Computed values

compound & space group & system & theory & density of states within about 0.2 eV of the Fermi level [states/eV per atom] \\
\hline
AgSe(110) surface & F-43m, cubic & slab thickness = 6.3 Å & revPBE+D3(BJ) & 1.402 \\
PbGe(110) surface & F-43m, cubic & slab thickness = 6.8 Å & WC & 0.433 \\